Formula  Space group  Case  Method  Remark  Result
amorphous organosilicate dielectric (SiCOH) containing one -CH3 group per silicon atom (simulated as Si22C22O33H66)  -  reaction Si-CH3 + NH3 → Si-NH2 + CH4 of one molecule with one Si-CH3 bond, one representative site, d(Si–C) = 1.84 Å, attacked Si bound to 3 O + 1 C, leaving C to 3 H + 1 Si, ∠Si–C–X = 109°, 111°, 113°  PBE0-D3(BJ) on r2SCAN+rVV10 geometries  not checked against measurements; the glass is a bond-switching model; other bonds change too  E(pre-reaction complex) − E(empty glass) − E(free molecule) 0.38 eV
near-interfacial H_i defect in an a-Al2O3/a-In3GaZn2O8 stack  -  site in a-Al2O3 at 2.3 Å from interface no. 1, bound to 1 O in the +1 state and to 1 Ga plus 1 In in the -1 state  TASK  one site in one model; one charge is only metastable; its depth differs with its charge; the same calculation in HSE06 missed its lab check  (+1/-1) charge transition level above the VBM of amorphous In3GaZn2O8 2.47 eV
monoclinic hafnium zirconate  Pc  Hf-site vacancy, polar o-phase, (001) planes stacked Hf/Zr/Hf/Zr, q = -1, spin state S = 1/2, local symmetry ~C1  DFT-HSE06  the state is in doubt  total spin population on the Hf atoms 0.01 electrons; total spin population on the O atoms 0.99 electrons; total spin population on the Zr atoms 0.00 electrons
dissociation of adsorbed CH3CHOH into adsorbed CH3CHO and H on Mo(110)  -  -  harmonic transition-state theory on optB88-vdW//rev-vdW-DF2  the same calculation in rev-vdW-DF2 missed its lab check on barriers  log₁₀ of the forward rate constant k_f (s⁻¹) at 200 °C 8.0; log₁₀ of the forward rate constant k_f (s⁻¹) at 300 °C 8.8; log₁₀ of the forward rate constant k_f (s⁻¹) at 400 °C 9.4; log10 k_b (s⁻¹ per site, unit coverages) at 300 °C -3.2
amorphous In-Ga-Zn oxide (In:Ga:Zn = 2:1:1)  -  O atom (bonded to 2 In, 1 Ga and 1 Zn; 3.95 Å from the defect) at an O vacancy holding two H (charge 0; as two H on metals; the missing O was bonded to 4 In; nearest metals In at 1.9 Å, In at 2.4 Å, In at 2.6 Å, In at 3.5 Å and In at 3.6 Å)  DFT-r2SCAN  not checked against measurements; a learned potential made the glass; includes a lasting rearrangement of the glass; with the core hole its sign may differ  initial-state contribution to the O 1s binding energy shift from the average over O atoms in the defect-free film 0.16 eV; initial-state O 1s core-level binding energy shift relative to the same atom in the defect-free structure -0.35 eV
gas-phase dissociative electron attachment e⁻ + AlH2(OSiMe3) → AlH2⁻ + OSiMe3  -  -  r2SCAN-D4//ωB97X-D3(BJ)  not checked against measurements  reaction threshold energy from thermochemistry at 0 K 4.58 eV
gas-phase negative ion formation via e⁻ + Ga(GeH3)Cl2 → Ga(GeH3)Cl + Cl⁻  -  -  PBE0-D3(BJ)//ωB97X-D3(BJ)  not checked against measurements  reaction threshold energy from thermochemistry at 0 K 0.67 eV
isolated neutral S–Y atom pair  -  lowest electronic state found, unrestricted calculation  scalar-relativistic r2SCAN  -  total spin squared ⟨S²⟩ at an interatomic distance of 1.8 Å 0.75; total spin squared ⟨S²⟩ at an interatomic distance of 2 Å 0.75
polar orthorhombic (Pca21) ZrO2 with Gd on 6.25% of the cation sites and compensating vacancies on 1.56% of the O sites  -  (001) film at +2% biaxial strain, one quasi-random Zr30Gd2O63 cell, single domain, axis 1 the long one and 3 along the polarization as counted from fluorite  DFT (LDA)  not checked against measurements  elastic stiffness coefficient c11 (Voigt notation) 308 GPa; elastic stiffness coefficient c22 (Voigt notation) 360 GPa; elastic stiffness coefficient c33 (Voigt notation) 344 GPa; elastic stiffness coefficient c23 (Voigt notation) 121 GPa; elastic stiffness coefficient c13 (Voigt notation) 107 GPa; elastic stiffness coefficient c12 (Voigt notation) 110 GPa
aqueous reaction of water with the SiO2 model cluster Si(OSiH3)3-OSiH3 that breaks the Si–O bond  -  pure water, 3 explicit water molecules added, via the associative pathway  LC-ωPBE-D3(BJ)/SMD//B3LYP-D4  this method missed its lab check  free energy of the pre-reaction complex with respect to the isolated reactants at 25 °C 30.0 kJ mol⁻¹; relative Gibbs energy of intermediate 1 (adduct, 25 °C, separated reactants = 0) 63.2 kJ mol⁻¹; ΔG(IM2) relative to isolated reactants (adduct, T = 25 °C) 86.8 kJ mol⁻¹; G(product complex) − G(separated reactants) at 25 °C 29.9 kJ mol⁻¹
threefold-coordinated Si with two O and one Si neighbours and an unpaired dangling bond, near the SiO2/Si(110) interface  -  1.4 Å into the amorphous SiO2 from interface 1, total charge 0, reaction: Si• + HF → Si-F + H  r2SCAN+rVV10  one path at one site in one model; the released atom ends up bonded, not free; not checked against measurements  energy of the initial state with respect to the neutral dangling bond plus free HF -0.33 eV; final-state energy relative to the isolated neutral dangling bond and gas-phase HF -1.50 eV; total-energy change from separated reactants to separated products -0.77 eV
gas-phase reaction SnCl2(NCMe) → SnCl2 + MeCN  -  NCMe: acetonitrile  a collision-limit estimate on PBE0-D3(BJ)  not checked against measurements  log₁₀ of the upper-bound high-pressure-limit rate coefficient in s⁻¹ at 200 °C 10.3; log₁₀ of the upper-bound high-pressure-limit rate coefficient in s⁻¹ at 300 °C 11.4; log₁₀ of the upper-bound high-pressure-limit rate coefficient in s⁻¹ at 400 °C 12.2
hexagonal gallium(III) nitride  P63mc  (0001) lamella of four cubic-stacked layers, upper and lower faces combined  LDA on r2SCAN geometries  not checked against measurements  planar fault energy 83.6 mJ/m²
gaseous TiCl3(NCO)⁺  -  doublet, cation of: trichloro(isocyanato)titanium  ωB97X-D3(BJ)  -  maximum Hirshfeld net spin (α − β) at any one chlorine centre 0.07; Hirshfeld spin population on the isocyanato ligand 0.92
substitutional N on the O site in amorphous Ga-Zn-O (Ga:Zn = 1:1)  -  O site originally coordinated by Ga (1.91 Å) and three Zn (1.98, 2.00 and 2.02 Å)  DFT-HSE06  a learned potential made the glass; not checked against measurements, and a related check on crystals missed; one site in one model  (+1/-1) charge transition level above the VBM 1.67 eV
α-quartz silicon dioxide  P3221  Pt interstitial defect  r2SCAN with HSE06 band edges  a lower state may be missing; such peaks were too low in GaN  free-to-bound emission peak (radiative electron capture, initial q = +1) 2.86 eV